Simulation summary

BaRh₄O₈ [R3̄m, rhombohedral], substitutional sulfur on the oxygen site (S_O) (site 1 of 2), substitution level 1/16 | LDA | theoretical widest gap in the density of states around EF: 0.887 eV | theoretical highest occupied to lowest unoccupied eigenvalue gap: 0.000 eV
Ca₃Ga₄Si₂ [C2/m, monoclinic] | PET-MAD-S 1.6 (machine-learned potential) | lowest Γ-point phonon frequency excluding acoustic modes (imaginary reported as negative): 58.05 cm^-1
Zr₂WSi₂ [P4/mbm, tetragonal], (100) facet, 6.7 Å slab | PBEsol | γ_surf: 2.76 J m-2
Ag₂Al₂SSe₃ [C2, monoclinic] | rVV10 (remark: doubtful: it includes the strain energy of another functional's geometry) | E_f: -0.66 eV atom⁻¹